DFT results

| formula | space group | theory | result |
|---|---|---|---|
| YMnFeP2 | I-4m2 | DFT-r2SCAN | elastic constant (C11) 236 GPa; elastic constant (C12) 54.8 GPa; elastic constant (C13) 61.5 GPa; elastic constant (C33) 86.0 GPa; elastic constant (C44) 86.5 GPa; elastic constant (C66) 92.4 GPa |
| triclinic C12H21NO4 | P1, No. 1 | r2SCAN+rVV10 | elastic constant (C44) 5.0 GPa; elastic constant (C55) 6.7 GPa; elastic constant (C66) 7.5 GPa; elastic constant (C14) -0.1 GPa; elastic constant (C15) 0.8 GPa; elastic constant (C16) -3.4 GPa |
| monoclinic OsC3O3I2 | C2/m, No. 12 | r2SCAN+rVV10 | elastic constant (C46) 0.8 GPa |
| rhombohedral AlTiV2O6 | R3, No. 146 | r2SCAN+U | elastic constant (C11) 354 GPa; elastic constant (C12) 161 GPa; elastic constant (C13) 150 GPa; elastic constant (C33) 339 GPa; elastic constant (C44) 84.1 GPa; elastic constant (C14) 4.4 GPa |
| monoclinic C4H10N4Si | P2_1, No. 4 | r2SCAN+rVV10 | elastic constant (C44) 2.5 GPa; elastic constant (C55) 7.4 GPa; elastic constant (C66) 0.7 GPa; elastic constant (C15) -0.4 GPa; elastic constant (C25) -2.7 GPa; elastic constant (C35) 2.4 GPa |
| orthorhombic Ni5RhCu2 | Immm, No. 71 | DFT-r2SCAN | elastic constant (C44) 128 GPa; elastic constant (C55) 126 GPa; elastic constant (C66) 49.3 GPa |
| tetragonal Ta5CrMn4 | P4/mmm, No. 123 | DFT-r2SCAN | elastic constant (C11) 473 GPa; elastic constant (C12) 136 GPa; elastic constant (C13) 128 GPa; elastic constant (C33) 449 GPa; elastic constant (C44) 96.4 GPa; elastic constant (C66) 97.0 GPa |
| monoclinic Sr2PdZn2 | C2/m, No. 12 | DFT-r2SCAN | elastic constant (C11) 46.4 GPa; elastic constant (C12) 26.8 GPa; elastic constant (C13) 22.3 GPa; elastic constant (C22) 55.7 GPa; elastic constant (C23) 39.2 GPa; elastic constant (C33) 66.0 GPa |
| LiGa(BO3)(OH)·H2O | Cc | r2SCAN+rVV10 | elastic constant (C44) 8.6 GPa; elastic constant (C55) 10.8 GPa; elastic constant (C66) 43.3 GPa; elastic constant (C15) -3.2 GPa; elastic constant (C25) -1.8 GPa; elastic constant (C35) -2.8 GPa |
| orthorhombic Ca2Zn5Ga | Cmcm, No. 63 | DFT-r2SCAN | elastic constant (C11) 103 GPa; elastic constant (C12) 28.2 GPa; elastic constant (C13) 40.3 GPa; elastic constant (C22) 109 GPa; elastic constant (C23) 33.6 GPa; elastic constant (C33) 114 GPa |
| monoclinic C8H4N2 | P2_1/c, No. 14 | r2SCAN+rVV10 | elastic constant (C46) 1.0 GPa |
| tetragonal SrPtAl2Ge | I4mm, No. 107 | DFT-r2SCAN | elastic constant (C11) 148 GPa; elastic constant (C12) 43.1 GPa; elastic constant (C13) 64.3 GPa; elastic constant (C33) 145 GPa; elastic constant (C44) 53.9 GPa; elastic constant (C66) 54.3 GPa |
| monoclinic Ca4Pt2Zn3 | C2/m, No. 12 | DFT-r2SCAN | elastic constant (C44) 27.9 GPa; elastic constant (C55) 21.0 GPa; elastic constant (C66) 31.0 GPa; elastic constant (C15) -4.8 GPa; elastic constant (C25) -4.6 GPa; elastic constant (C35) 7.4 GPa |
| rhombohedral LaMg3Sb3 | R-3, No. 148 | r2SCAN+rVV10 | elastic constant (C15) -6.1 GPa |
| NiPdSn | P21/m | DFT-r2SCAN | elastic constant (C46) 6.4 GPa |
| monoclinic LaPd2In2 | P2_1/m, No. 11 | DFT-r2SCAN | elastic constant (C11) 127 GPa; elastic constant (C12) 61.2 GPa; elastic constant (C13) 84.2 GPa; elastic constant (C22) 131 GPa; elastic constant (C23) 78.6 GPa; elastic constant (C33) 104 GPa |